First-principles data

ωB97M-V//ωB97X-D3(BJ) gives gaseous BCl(OiPr) (name: chloro(isopropoxo)boron) (remark: not checked against measurements) an IP_vert of 7.99 eV, an IE_ad of 6.13 eV, a vertical electron affinity of 0.45 eV, an adiabatic EA with the anion optimized to a complex of weakly interacting fragments of 1.32 eV and an anion VDE (anion is a weakly bound complex of fragments) of 4.39 eV. harmonic transition-state theory on r2SCAN+rVV10//rev-vdW-DF2 gives the reaction TaCp(CO)4* → TaCp(CO)3* + CO* on Si-terminated TaSi2(10-12) (remark: the same calculation in rev-vdW-DF2 missed its lab check on barriers; the surface itself rearranges; no saddle, and the path may rise further) a log10 of the rate constant of the forward reaction in s⁻¹ at 200 °C of 10.8, a log10 of the rate constant of the forward reaction in s⁻¹ at 300 °C of 10.9, a log10 of the rate constant of the forward reaction in s⁻¹ at 400 °C of 11.0 and a log10 of the reverse rate constant in s⁻¹ at 300 °C, per site at unit coverages of -4.8. a mean-field microkinetic model on r2SCAN+rVV10//rev-vdW-DF2 (worse than guessing on published processes) predicts that the three-pulse thermal ALD process for NiAl with NiCl2 first, Al(CH3)3 second and H2 third on Al- and Ni-co-terminated NiAl(110) (doses: 10 Pa for 2 s then 100 Pa for 10 s then 100 Pa for 10 s, with 5 s purges) (remark: this model missed its lab check; growth from the precursor alone may be false; self-limited growth, off the film's composition) has a net GPC (Al, 100 °C) of 0.00 atoms/nm², a net GPC (Ni, 100 °C) of 6.8 atoms/nm², a net GPC (Al, 200 °C) of 1.3 atoms/nm² and a net GPC (Ni, 200 °C) of 7.2 atoms/nm². one-shot HSE06 on r2SCAN+rVV10 orbitals and geometries predicts that a free-standing (101) film of 5 cation layers cut from anatase (I41/amd) TiO2 (bare) (remark: not checked against measurements; one-shot gaps come out too wide in this compound; the k-mesh can miss a band edge) has a mean of the top- and bottom-surface EAs of 4.24 eV and a calculated E_gap (counting any surface states) of 4.16 eV. r2SCAN+rVV10 on rev-vdW-DF2 geometries gives an ordered monolayer of C6H6O (R-OH → RO* + H*, R = phenyl, H* on a surface anion) on clean Cu2O(111) surface (Γ = 3.23 molecules nm⁻², 1/cell) (remark: this kind of calculation missed its lab check; such changes were mostly too negative; a non-stoichiometric surface may be more stable; includes a rearrangement of the surface) a vacuum level shift ΔE_vac on coating, excluding band bending of -0.17 eV. RPBE ΔSCF on r2SCAN+rVV10 geometries predicts that an F atom (bonded to Ta, and to Ru of the surface) of intact adsorbed TaF5 on Ru(0001) with one hcp-bound O atom per four top-layer Ru atoms (2×2 periodicity) (coverage 0.99 × 10¹⁴ cm⁻²) (remark: its lab check passed, but had no case like this) has a F 1s core-level binding energy (CLBE, Fermi-level reference, aligned to one measured peak) of 684.45 eV. RPBE//r2SCAN+rVV10 gives the etch step (*N)2(*NH)SiCl + HCl(g) → (*N)2SiCl2···*NH2 (HCl adding across the Si-N back bond (to *NH)) on β-Si3N4(0001) with a mixed termination of 6.0 NH and 6.0 Cl per nm² (in-plane cell area of 1.50 nm²) (remark: not checked against measurements) a reactant adsorption energy (negative if bound) of 0.04 eV and an energy change on forming the product from the separated reactants of 2.46 eV. transition-state theory on r2SCAN+rVV10 (no better than guessing on published processes) predicts that the initial uptake of tricarbonyl(2,3-dimethylbutadiene)ruthenium after the inhibitor bis(dimethylamino)dimethylsilane (100 Pa; a layer with a one-molecule gap in each cell wherever it stays, which leaves SiOCH with none) on bare Ru(0001) against SiOCH (modelled by methylated amorphous SiO2 with 2.8 Si-CH3 and 1.4 OH per nm²) (10 Pa precursor partial pressure) (remark: this method missed its lab check on sticking probabilities; first steps on ideal surfaces, not a film's selectivity; one patch of a glass that a learned potential made; the limits are for a further step that takes 1 s or no time; the slab may have a lower form; this approach missed its lab check on selectivity; uptake on Ru(0001) may be too high; uptake on SiOCH may be too low) has a lower estimate of log10 of the relative uptake rate, Ru(0001) vs. SiOCH, at T = 250 °C of 12.0, a lower estimate of log10 of the relative uptake rate, Ru(0001) vs. SiOCH, at T = 350 °C of 11.1, an upper limit of log10(R_Ru(0001)/R_SiOCH) for uptake at 250 °C of 13.6 and an upper limit of log10(R_Ru(0001)/R_SiOCH) for uptake at 350 °C of 13.7. ωB97M-V//ωB97X-D3(BJ) predicts that the gas-phase dissociation P(CF3)3⁺ → P(CF3)2⁺ (rearranged) + CF3 (remark: not checked against measurements) has an energy of dissociation at 0 K of 0.75 eV. scalar-relativistic CCSD(T) predicts that an isolated system of one neutral titanium atom and one neutral iridium atom (lowest-energy state found, zero impact parameter, as a function of c.m. collision energy) (remark: not checked against measurements) has a distance of closest approach r_0 at E = 300 eV of 0.846 angstrom, a distance of closest approach r_0 at E = 1000 eV of 0.632 angstrom and a distance of closest approach r_0 at E = 3000 eV of 0.452 angstrom. HSE06 on r2SCAN geometries predicts that an O atom (bonded to 1 In, 1 Ga and 2 Zn; 3.79 Å from the defect) at an O vacancy (charge +2; the missing O was bonded to 1 Ga and 2 Zn; nearest metals Zn at 2.3 Å, Ga at 2.3 Å, Ga at 3.0 Å, Zn at 3.2 Å and Ga at 3.8 Å) in low-density non-crystalline InGaZnO4 (mass density 5.53 g/cm³) (remark: such values missed their lab check; a learned potential made the glass; includes a lasting rearrangement of the glass) has a ¹⁷O NMR quadrupolar coupling parameter C_Q of 2.41 MHz. r2SCAN+rVV10 gives GaMe3 adsorbed on a free monolayer of MoS2 (undissociated, 0.72 molecules/nm²) (remark: not checked against measurements) an energy of adsorption, negative when adsorption is favorable of -0.49 eV.